First-principles data

## the reaction AlCl3* → AlCl2* + Cl* on Al/Rh-terminated RhAl(110) precovered with 3.0 PF3 per nm², 1.01 nm² cell
harmonic transition-state theory on optB88-vdW//rev-vdW-DF2 results
remark: the same calculation in rev-vdW-DF2 missed its lab check on clean surfaces' barriers; the layer rearranges into a higher form than its reference, and a lower one may exist; no saddle was found on the path; may be too fast, as any rise to the separated fragments isn't counted
log₁₀ of the forward rate constant kf (s⁻¹) at 200 °C: 10.6
log₁₀ of the forward rate constant kf (s⁻¹) at 300 °C: 11.1
log₁₀ of the forward rate constant kf (s⁻¹) at 400 °C: 11.5
log10(sr) at 300 °C, with sr the reactive sticking coefficient without blocking by the layer: 0.0

## (CH3)2NNH2* dissociation into N(CH3)2* and NH2* on Ru(0001) with 9.8 preadsorbed CO per nm², in-plane cell area 1.02 nm²
harmonic transition-state theory on RPBE//rev-vdW-DF2 results
remark: the layer rearranges into a higher form than its reference, and a lower one may exist; may be too fast, as any rise to the separated fragments isn't counted; the reactant is unbound in this method, so this means little
log₁₀ of the forward rate constant kf (s⁻¹) at 200 °C: 2.0
log₁₀ of the forward rate constant kf (s⁻¹) at 300 °C: 4.0
log₁₀ of the forward rate constant kf (s⁻¹) at 400 °C: 5.5

## reaction Ir(cod)(Cp)* → Ir(Cp)* + cod* on Ir(211), cod: 1,5-cyclooctadiene
harmonic transition-state theory on r2SCAN+rVV10//rev-vdW-DF2 results
remark: the same calculation in rev-vdW-DF2 missed its lab check on barriers; an adsorbate's ring lies on the surface, and has nearly left its metal; the barrier may be far too high, as the path may not begin at the reactant's lowest pose; only an estimate, as no saddle converged
log₁₀ of the forward rate constant kf (s⁻¹) at 200 °C: -35.8
log₁₀ of the forward rate constant kf (s⁻¹) at 300 °C: -26.8
log₁₀ of the forward rate constant kf (s⁻¹) at 400 °C: -20.5

## the reaction Al(C2H5)2* + NiCl2* → Al(C2H5)2Cl* + NiCl* on Al-terminated Ni2Al3(10-11)
harmonic transition-state theory on rev-vdW-DF2 results
remark: this method missed its lab check on barriers; the saddle is only one stage's, and another may be higher; DFT didn't follow the whole path
log10 of the forward reaction rate per site in s⁻¹ at unit coverages and 200 °C: 7.2
log10 of the forward reaction rate per site in s⁻¹ at unit coverages and 300 °C: 8.2
log10 of the forward reaction rate per site in s⁻¹ at unit coverages and 400 °C: 9.0
log10 of the backward rate constant in site⁻¹ s⁻¹ at 300 °C and unit coverages: 7.2

## elementary step Mo(CH3NCH2)* → Mo* + CH3NCH2* on the Si-terminated Mo5Si3(110) slab
harmonic transition-state theory on rev-vdW-DF2 results
remark: this method missed its lab check on barriers
log₁₀ of the forward rate constant kf (s⁻¹) at 200 °C: -2.9
log₁₀ of the forward rate constant kf (s⁻¹) at 300 °C: -0.1
log₁₀ of the forward rate constant kf (s⁻¹) at 400 °C: 1.8
log10 of the backward rate constant in site⁻¹ s⁻¹ at 300 °C and unit coverages: 0.5

## SiH3Cl* → SiH2Cl* + H* on CsCl-type RuSi(110), Ru/Si termination, 3.1 PF3 per nm² precoverage, in-plane cell area 0.97 nm²
harmonic transition-state theory on optB88-vdW//rev-vdW-DF2 results
remark: the same calculation in rev-vdW-DF2 missed its lab check on clean surfaces' barriers; it may split as it lands
log₁₀ of the forward rate constant kf (s⁻¹) at 200 °C: 11.0
log₁₀ of the forward rate constant kf (s⁻¹) at 300 °C: 11.4
log₁₀ of the forward rate constant kf (s⁻¹) at 400 °C: 11.7

## MoBr3* → MoBr2* + Br* on the Si-terminated (10-11) surface of hexagonal MoSi2
harmonic transition-state theory on optB88-vdW//rev-vdW-DF2 results
remark: the same calculation in rev-vdW-DF2 missed its lab check on barriers; the surface itself rearranges
log₁₀ of the forward rate constant kf (s⁻¹) at 200 °C: 7.9
log₁₀ of the forward rate constant kf (s⁻¹) at 300 °C: 8.8
log₁₀ of the forward rate constant kf (s⁻¹) at 400 °C: 9.3
log10 of the backward rate constant in site⁻¹ s⁻¹ at 300 °C and unit coverages: 5.1

## Cl elimination from adsorbed SiBrCl2 to adsorbed SiBrCl on Si-terminated ZrSi2(021) (lattice axes c < a < b)
harmonic transition-state theory on optB88-vdW//rev-vdW-DF2 results
remark: the same calculation in rev-vdW-DF2 missed its lab check on barriers; the barrier may be too low, as DFT didn't follow the whole path
log₁₀ of the forward rate constant kf (s⁻¹) at 200 °C: 9.4
log₁₀ of the forward rate constant kf (s⁻¹) at 300 °C: 10.0
log₁₀ of the forward rate constant kf (s⁻¹) at 400 °C: 10.3
log10 of the backward rate constant in site⁻¹ s⁻¹ at 300 °C and unit coverages: 4.6

## CH3OH* → CH3O* + H* on EtCp-precovered Mo(110) (2.3 EtCp/nm²), in-plane cell area 1.75 nm²
harmonic transition-state theory on RPBE//rev-vdW-DF2 results
remark: the reactant is unbound in this method, so this means little
log₁₀ of the forward rate constant kf (s⁻¹) at 200 °C: 5.5
log₁₀ of the forward rate constant kf (s⁻¹) at 300 °C: 6.6
log₁₀ of the forward rate constant kf (s⁻¹) at 400 °C: 7.4

## adsorbed CH2NH2 → adsorbed CH2NH + adsorbed H on θ-CuAl2(101) with Al/Cu termination
harmonic transition-state theory on RPBE//rev-vdW-DF2 results
log₁₀ of the forward rate constant kf (s⁻¹) at 200 °C: 2.1
log₁₀ of the forward rate constant kf (s⁻¹) at 300 °C: 4.0
log₁₀ of the forward rate constant kf (s⁻¹) at 400 °C: 5.4
log10 of the backward rate constant in site⁻¹ s⁻¹ at 300 °C and unit coverages: 3.3

## reaction SiH3CH3* → SiH2CH3* + H* on Si-terminated CoSi2(111) precovered with 1.8 PF3 per nm², in-plane cell area 1.12 nm²
harmonic transition-state theory on r2SCAN+rVV10//rev-vdW-DF2 results
remark: the same calculation in rev-vdW-DF2 missed its lab check on clean surfaces' barriers
log₁₀ of the forward rate constant kf (s⁻¹) at 200 °C: 8.6
log₁₀ of the forward rate constant kf (s⁻¹) at 300 °C: 9.1
log₁₀ of the forward rate constant kf (s⁻¹) at 400 °C: 9.5
log10 of the backward rate constant in site⁻¹ s⁻¹ at 300 °C and unit coverages: -0.2

## reaction Co(Me-amd)2* → Co(Me-amd)* + Me-amd* on Co/Si-terminated CoSi(100) precovered with 14.1 Si per nm², 1.56 nm² cell, Me-amd: N,N'-dimethylacetamidinate
harmonic transition-state theory on rev-vdW-DF2 results
remark: this method missed its lab check on clean surfaces' barriers; the surface itself rearranges; the barrier may be far too high, as the path may not begin at the reactant's lowest pose; the saddle is mainly another motion than the bond's breaking; may be too fast, as any rise to the separated fragments isn't counted; DFT didn't follow the whole path
log₁₀ of the forward rate constant kf (s⁻¹) at 200 °C: -0.6
log₁₀ of the forward rate constant kf (s⁻¹) at 300 °C: 1.4
log₁₀ of the forward rate constant kf (s⁻¹) at 400 °C: 2.9

## reaction Ni(tmeda)Cl2* → Ni(tmeda)Cl* + Cl* on Al/Ni-terminated NiAl(110) precovered with 7.3 CH3 per nm², 1.64 nm² cell, tmeda: tetramethylethylenediamine
harmonic transition-state theory on r2SCAN+rVV10//rev-vdW-DF2 results
remark: the same calculation in rev-vdW-DF2 missed its lab check on clean surfaces' barriers; only an estimate, as no saddle converged; may be too fast, as any rise to the separated fragments isn't counted; may be bound too weakly, as this method favours another spin
log₁₀ of the forward rate constant kf (s⁻¹) at 200 °C: 5.1
log₁₀ of the forward rate constant kf (s⁻¹) at 300 °C: 6.4
log₁₀ of the forward rate constant kf (s⁻¹) at 400 °C: 7.4

## reaction SiH2I2* → SiHI2* + H* on Si-terminated MnP-type RhSi(011) (axes b < a < c) precovered with 4.4 PF3 per nm², in-plane cell area 1.58 nm²
harmonic transition-state theory on optB88-vdW//rev-vdW-DF2 results
remark: the same calculation in rev-vdW-DF2 missed its lab check on clean surfaces' barriers
log₁₀ of the forward rate constant kf (s⁻¹) at 200 °C: 2.6
log₁₀ of the forward rate constant kf (s⁻¹) at 300 °C: 4.2
log₁₀ of the forward rate constant kf (s⁻¹) at 400 °C: 5.4
log10 of the backward rate constant in site⁻¹ s⁻¹ at 300 °C and unit coverages: 4.4
log10(sr) at 300 °C, with sr the reactive sticking coefficient without blocking by the layer: -8.5

## the reaction Co(CO)3(NO)* → Co(CO)2(NO)* + CO* on Al/Co-terminated CoAl(110) precovered with 14.3 Al per nm², 0.91 nm² cell
harmonic transition-state theory on rev-vdW-DF2 results
remark: this method missed its lab check on clean surfaces' barriers; the surface itself rearranges; the layer rearranges into a lower form than its reference; an adsorbed state may be short-lived; only an estimate, as no saddle converged; may be too fast, as any rise to the separated fragments isn't counted
log₁₀ of the forward rate constant kf (s⁻¹) at 200 °C: 8.8
log₁₀ of the forward rate constant kf (s⁻¹) at 300 °C: 9.6
log₁₀ of the forward rate constant kf (s⁻¹) at 400 °C: 10.1

## reaction SiCl* + H* → HCl* + Si* on Rh(100)
harmonic transition-state theory on RPBE//rev-vdW-DF2 results
remark: the path's real top is probably higher; probably too high; only an estimate, as no saddle converged; a reactant or product has no intact minimum
log10 of the forward reaction rate per site in s⁻¹ at unit coverages and 200 °C: -1.9
log10 of the forward reaction rate per site in s⁻¹ at unit coverages and 300 °C: 1.0
log10 of the forward reaction rate per site in s⁻¹ at unit coverages and 400 °C: 3.1